Computed values

compound & symmetry & case & functional & remark & result \\
\hline
am-SiO2 with a surface OH concentration of 4.1 per nm² & - & B atom (in BHO; bonded to O, and to 2 O of the surface) of the adsorbed product of the step O-H* + O-B(OH)2* → (O)2B(OH)* + H2O (earlier: BCl3 binds at O-H and loses Cl as HCl, then H2O replaces the grafted group's Cl with OH, releasing HCl (twice)), coverage 0.69 per nm² & HSE06 ΔSCF on r2SCAN+rVV10 geometries & its lab check passed, but had no case like this; one small patch, and a learned potential made the glass; the surface is metastable, as it has a lower form; the product may have lower forms & B 1s BE (vs. E_vac of the adsorbate-free surface, one-point calibration to experiment) 199.12 eV \\
monoclinic HfO2 & P21/c & yttrium–tantalum defect pair (Y(Hf)–Ta(Hf)), charge +1, spin 1/2, about C1 symmetry, nucleus: Y with 7 O at 2.16 to 2.37 Å, part of the defect, 2.37 Å from the atom with the most spin & PBEsol on HSE06 geometries & the isotropic part lacks core polarization & isotropic part of the ⁸⁹Y hyperfine tensor 2.07 MHz; axial component b of the ⁸⁹Y hyperfine tensor (where A∥ = a + 2b) -0.05 MHz \\